Computed values

| crystal | symmetry | case | functional | remark | result |
|---|---|---|---|---|---|
| gaseous GeH3(OMe) | - | name: methoxygermane | binary-encounter-Bethe (BEB) theory on Hartree-Fock orbitals with an ωB97M-V threshold | this method missed its lab check | peak total electron-impact ionization cross section 8.61 Å² |
| orthorhombic ordered Mg₀.₅Zn₀.₅O | Pmc2₁ | Fe substituting for Zn (Fe_Zn), ordered alloy, elemental reference states for all atomic chemical potentials | r2SCAN with HSE06 band edges | not checked against measurements | formation energy with Fermi level in mid gap -0.33 eV; most stable charge with Fermi level in mid gap 1 e |
| baddeleyite (ZrO₂) | - | Al-Al pair (Al_Zr–Al_Zr), charge -1, spin 1/2, about C1 symmetry, nucleus: Al with 4 O at 1.84 to 1.88 Å, part of the defect, 2.65 Å from the atom with the most spin | HSE06 hybrid DFT | this charge is never the stable one; the isotropic part lacks core polarization | isotropic ²⁷Al hyperfine coupling a -11.9 MHz; axial ²⁷Al hyperfine coupling b (A∥ = a + 2b) 0.35 MHz |
| bilayer of H-MoSeTe (Se-Mo-Te from the bottom) sliding from AbA BcB to AbA CaC stacking | - | bottom-up stacking notation, uppercase anions | r2SCAN+rVV10 | not checked against measurements | sliding barrier (out of AbA CaC stacking) 12.95 meV per unit cell; peak interlayer shear stress (out of AbA BcB stacking) 490 MPa |
| (110) surface of tungsten carrying 0.9 Cl per nm² on the terrace | - | etch step *WCl2 + *Cl → WCl3(g) (the W is an adatom, and takes Cl from the terrace), surface unit cell of 1.13 nm² | rev-vdW-DF2//r2SCAN+rVV10 | not checked against measurements; the open-shell product is less sure | reaction energy (to the separated products) 6.65 eV |
| zinc-blende GaAs | F-43m | Ga on As's site next to interstitial H, net spin 1 μB at charge 0 and 0 μB at charge -1 | HISS | such values missed their lab check | relaxation energy (charge 0, from the geometry of charge -1) 0.24 eV; Huang Rhys factor (charge 0, from the geometry of charge -1) 13; effective phonon energy (charge 0, along the 0/-1 configuration coordinate) 18 meV; relaxation energy (charge -1, from the geometry of charge 0) 0.32 eV; Huang Rhys factor (charge -1, from the geometry of charge 0) 14; effective phonon energy (charge -1, along the 0/-1 configuration coordinate) 23 meV |
| one Cl atom replacing one O atom in amorphous In-Ga-Zn oxide (In:Ga:Zn atomic ratio 1:1:4) | - | EF = E_CBM, μ referenced to ½Cl₂ and ½O₂ | HSE06 (relaxed in HSE06) | a learned potential made the glass; not checked against measurements | standard deviation over sites of the formation energy (charge +1) 0.75 eV |
| hexagonal CdSe | - | Pt substituting for Cd (Pt_Cd) | r2SCAN+rVV10 | the spin is unsure | unpaired electrons (charge 0) 2; unpaired electrons (charge -1) 1; local moment on the Pt atom (charge 0, in its PAW sphere) 0.94 μB; local moment on the Pt atom (charge -1, in its PAW sphere) 0.53 μB |
| amorphous Si₃N₄ terminated with 4.3 F and 4.3 NH per nm² | - | surface N atom (bonded to H and Si, and to C of the adsorbate; 0.2 Å below the adsorbate-free surface's top heavy atom) beside reacted CO (inserted into a surface Si-N bond), surface coverage 0.86 nm⁻² | r2SCAN on r2SCAN+rVV10 geometries | one small patch, and a learned potential made the glass; the surface is metastable, as it has a lower form; other products may be lower | Bader charge of N (ground state) -1.61 e; Bader charge of N (with the core hole, counting its charge) -1.36 e |
| elementary step CHCCCH* → 2CHC* on the Rh(100) surface | - | - | r2SCAN+rVV10//rev-vdW-DF2 | not checked against measurements | reaction energy (each species adsorbed separately) -0.38 eV |
| reaction CHC* → CH* + C* on Ru/Si-terminated CsCl-type RuSi(110) precovered with 14.4 Si per nm² | - | 0.97 nm² surface supercell | optB88-vdW//rev-vdW-DF2 | the same calculation in rev-vdW-DF2 missed its lab check on clean surfaces' barriers; the surface itself rearranges; an adsorbed state may be short-lived | reverse activation barrier from the separately adsorbed products 3.07 eV |
| hydroxyl-terminated α-Al₂O₃(0001) at a bridging OH coverage of 15.3 nm⁻² | - | O atom (in H2HfO2; bonded to H and Hf; one of 2 alike) of the adsorbed product of the step O-H* + O-Hf(OH)3* → (O)2Hf(OH)2* + H2O (earlier: HfCl4 binds at O-H and loses Cl as HCl, then H2O replaces the grafted group's Cl with OH, releasing HCl (three times)), surface coverage 0.73 nm⁻² | r2SCAN on r2SCAN+rVV10 geometries | the product may have lower forms | range of the initial-state O 1s shifts over the like atoms (highest less lowest) 0.33 eV |
| an extra Co atom in amorphous GeS2 | - | charge 0, mean over cells' lowest sites | DD-PBE0 on r2SCAN geometries | not checked against measurements; a learned potential made the glass; the guest binds to a flaw of the glass in some cells | solution energy (against a free Co atom) -4.33 eV |
| stibnite Sb₂S₃ | - | Sc substituting for Sb (Sc_Sb), 4c site, 5-fold coordinated by sulfur, average site–S distance 2.70 Å | r2SCAN+rVV10 with HSE06 band edges | such peaks were too low in GaN | emission peak if radiative (hole capture at charge -2) 0.71 eV |
| (101)-oriented α-cristobalite SiO₂ with 4.9 single surface silanol groups per square nanometer | - | etch step (*NH)2(*O)SiF + H(g) → (*NH)2SiHF + *O• (H• breaking the Si-O back bond, from the Si side; NH in place of two of the site's O neighbours), 1.63 nm² supercell | HSE06-D3(BJ)//r2SCAN+rVV10 with a CCSD(T) cluster correction | this method missed its lab check on barriers; a lower path may exist; semilocal DFT tends to lower or remove radicals' barriers; the saddle may be that of another motion | activation barrier (from the adsorbed state) 2.36 eV; transition-state energy (relative to the separated reactants) 2.32 eV; reverse barrier (from the adsorbed state) 1.53 eV; overall barrier (largest rise from any state to a later one) 2.36 eV |
| adsorbate-free Si(100) with tilted dimers in a p(2×2) arrangement | - | band of the antisymmetric N-C stretch of CH3 bonded to N (mixed with the bend of CH bonded to two C and Hf; rock of CH3 bonded to N; the 3rd highest in wavenumber of 3 such; one mode per cell) at the reacting site after the step HfCp(NMe2)3 → Hf(C5H5)(NMe2)2* + NMe2*, 1.2 nm² supercell | GGA-PBEsol | the product may have lower forms | harmonic wavenumber 1010 cm-1 |
| a-Ga-Zn-O (cation ratio Ga:Zn = 2:1) | - | O atom (of a hydroxyl; neighbours Ga at 1.89 Å (which has 5 O), Zn at 1.95 Å (4 O); H at 0.968 Å; 0.97 Å from the defect) at interstitial H (charge +1; as a hydroxyl; nearest metals Zn at 2.4 Å, Ga at 2.4 Å, Ga at 2.6 Å, Zn at 2.6 Å and Ga at 2.8 Å) | r2SCAN meta-GGA | not checked against measurements; a learned potential made the glass; includes a lasting rearrangement of the glass; without the cell's charged background, about 0.2 eV higher per unit of positive charge; with the core hole its sign may differ | initial-state O 1s binding-energy shift (relative to its element's mean in the defect-free film) 0.30 eV; initial-state O 1s binding-energy shift (relative to the same atom without the defect) 1.01 eV |
| InGaZnO₄ in the amorphous state | - | reaction In-O + NH3 → In-NH2 + H-O of one molecule with one In-O bond, for one 2.14 Å In–O linkage taken as typical, its attacked In having 6 bonds to O and its outgoing O having 1 to Ga and 2 to In, at 120° and 131° to the linkage | PBE0-D3(BJ) on r2SCAN+rVV10 geometries | the same calculation in r2SCAN+rVV10 missed its lab check on reaction energies; a learned potential made the glass; other bonds change too; the search is unsure in glasses with a metal | reaction energy (from the free gas and the empty glass, negative if favourable) 1.31 eV |
| clean MgO(100) | - | reaction Mg* + 2 HCl(g) + DME(g) → Mg vacancy holding 2 H + MgCl2(DME)(g) (DME = 1,2-dimethoxyethane) at a top Mg atom (originally bonded to 5 O), surface unit cell of 1.41 nm² | RPBE//r2SCAN+rVV10 | not checked against measurements | overall reaction energy per atom removed -0.42 eV |
| Ruddlesden-Popper Ba3Hf2O7 | - | (001) film at -2% biaxial strain, space group Ccce, the ideal Ruddlesden-Popper cell's axes a ≤ b | PBEsol on r2SCAN+rVV10 geometries | this method missed its lab check; its symmetry isn't settled | optical permittivity along a 4.56; optical permittivity along b 4.56; optical permittivity along c 4.56 |
| InSb (space group F-43m) doped with 2.3×10²⁰ cm⁻³ Ge occupying 1.56% of the In sublattice | - | neutral dopant repeated periodically, cell clamped at the dopant-free r2SCAN+rVV10 lattice, SO coupling ignored | r2SCAN meta-GGA | not checked against measurements; its carriers are neither clearly free nor bound; the conduction band edge is ill-defined | shift on doping of the lowest level into which the conduction band edge splits -0.138 eV; spectral weight of the lowest level into which the conduction band edge splits 81 %; shift on doping of the second-lowest level into which the conduction band edge splits 0.366 eV; spectral weight of the second-lowest level into which the conduction band edge splits 16 % |
| surface reaction SiBr₂CH₃* → SiBrCH₃* + Br* over ZrSi₂(021), Si-terminated, axes c < a < b | - | - | RPBE//rev-vdW-DF2 | the saddle has no imaginary mode on a rigid slab; further bonds break past the saddle | activation barrier from the adsorbed reactant 0.40 eV |
| clean NiAl(110) surface | - | ordered monolayer of the carboxylic acid C7H6O2 (R-COOH → RCOO* + ½ H2, R = phenyl), packing density 3.46 molecules/nm², 2 per supercell | optB88-vdW on rev-vdW-DF2 geometries | this kind of calculation missed its lab check; such changes were mostly too negative; noisy by about 0.05 eV | change in work function on coating -1.85 eV |
| SiO2 on the polar faces of Al0.25Ga0.75N | - | N atom (bonded to 1 Al at 1.80 Å and 3 Ga at 1.90 to 1.96 Å; 1.9 Å from the defect's centre; 1.6 Å into the Al0.25Ga0.75N from the interface at the metal face (0001) of Al0.25Ga0.75N) at a Ga dangling bond (backed by three N) (charge +1; 0.7 Å into the Al0.25Ga0.75N from the interface at the metal face (0001) of Al0.25Ga0.75N) in a stack | HSE06 ΔSCF | atoms' shifts narrowly missed their lab check; one small model of the interface | core-level N 1s binding-energy shift (relative to the mean line inside the Al0.25Ga0.75N without the defect) 0.35 eV |
| a-InGaZnO (In:Ga:Zn = 4:1:1) | - | O atom (neighbours Zn at 1.97 Å (which has 4 O), In at 2.10 Å (6 O), In at 2.11 Å (6 O), In at 2.39 Å (6 O)), defect-free, quenched sample 7, rearranged to a lower-energy structure, broadened by 1 eV, energy axis aligned to the experimental ZnO peak | r2SCAN with half a core hole | not checked against measurements; a learned potential made the glass | peak cross-section of the O K-edge absorption (1st of 2 peaks) 1.19 Mb; peak cross-section of the O K-edge absorption (2nd of 2 peaks) 0.80 Mb |
| hexagonal Ru | P6₃/mmc | tungsten as a solute on the (0001) face, (011̄9) vicinal slab, no reconstruction, alternating A/B steps, avg. terrace width 10.5 Å, step type: B (close-packed, triangular microfacet), coverage: 1 W per 8.1 Å of step, configuration: step-attached adatom | GGA-PBEsol | - | magnetic moment of W 0.0 μB |
| a free-standing (111) film of 6 cation layers cut from monoclinic (P21/c) ZrO2 | - | bare, doped with 1 Ti for Zr per 49 Å² cell, dopants in the outermost cation layer | r2SCAN on r2SCAN+rVV10 geometries | not checked against measurements | solution energy (taking up rutile TiO2 and giving off monoclinic ZrO2) 0.078 eV per Ti; change on doping in the vacuum-level step (face near the dopants minus far face) 0.31 eV |
| regular Al-O bond near the interface of Al₂O₃ on As-terminated In₀.₅Ga₀.₅As(001) | - | 1.0 Å into the amorphous Al2O3 from interface 1, the upper As-terminated (001) face of In0.5Ga0.5As against Al2O3, total charge 0, reaction: Al-O + NH3 → Al-NH2 + H-O | r2SCAN+rVV10 + transition-state theory with a kT/h prefactor | one path at one site in one model; the bonds that change differ from those named; an end point may not be fully relaxed; not checked against measurements | log10 of the zero-point-corrected forward rate per second (at 125 °C) -20.9; log10 of the zero-point-corrected forward rate per second (at 400 °C) -6.9 |
| a-InGaZnO (In:Ga:Zn = 3:1:2) | - | In atom (bonded to 5 O and 1 H; to 6 O without the defect; 1.88 Å from the defect) at an O vacancy holding two H (charge 0; as two H on metals; the missing O was bonded to 1 In and 2 Zn; nearest metals Zn at 2.0 Å, In at 2.0 Å, Zn at 2.3 Å, In at 3.2 Å and Ga at 3.5 Å) | r2SCAN meta-GGA | not checked against measurements; a learned potential made the glass; with the core hole its sign may differ | initial-state In 1s binding-energy shift (relative to its element's mean in the defect-free film) 0.54 eV; initial-state In 1s binding-energy shift (relative to the same atom without the defect) 0.63 eV |
| a-In-Ga-O (cation ratio In:Ga = 2:1) | - | In atom (bonded to 5 O and 1 H; to 6 O without the defect; 2.28 Å from the defect) at an O vacancy holding one H (charge -1; as H on metal; the missing O was bonded to 2 In and 2 Ga; nearest metals In at 1.9 Å, Ga at 1.9 Å, Ga at 2.1 Å, In at 2.6 Å and Ga at 3.5 Å) | LAK on r2SCAN geometries | such values missed their lab check, which had only other elements; a learned potential made the glass; metals trap two of the electrons, and in HSE06 such forms are almost never as stable as charge +1 | quadrupole coupling C_Q of ¹¹⁵In -222 MHz |
| uncovered Ni(111) surface | - | reaction NH3 → NH2* + H* (dissociative adsorption), surface cell area 0.83 nm² | transition-state theory on RPBE//r2SCAN+rVV10 | r2SCAN+rVV10 missed its lab check on barriers | log10 of the rate of crossing the barrier in s⁻¹ (from the gas at 1 Torr, per free site, 200 °C) -7.6; log10 of the rate of crossing the barrier in s⁻¹ (from the gas at 1 Torr, per free site, 300 °C) -5.8; log10 of the rate of crossing the barrier in s⁻¹ (from the gas at 1 Torr, per free site, 400 °C) -4.5; log10 of the rate constant of crossing the barrier in s⁻¹ (from the adsorbed state, 100 °C) -5.2; log10 of the rate constant of crossing the barrier in s⁻¹ (from the adsorbed state, 200 °C) -1.5; log10 of the rate constant of crossing the barrier in s⁻¹ (from the adsorbed state, 300 °C) 0.9 |
| alpha-quartz GeO₂ | - | interstitial Cl (Clᵢ) diffusion, path: the lowest for long-range travel along one line, charge -1 | GGA-PBEsol | a rival form or path lies close; not checked against measurements | lowest principal value of the saddle's elastic dipole less the ground state's orientation average (positive if it expands the crystal) -2.8 eV; middle principal value of the saddle's elastic dipole less the ground state's orientation average (positive if it expands the crystal) 1.0 eV; highest principal value of the saddle's elastic dipole less the ground state's orientation average (positive if it expands the crystal) 3.0 eV |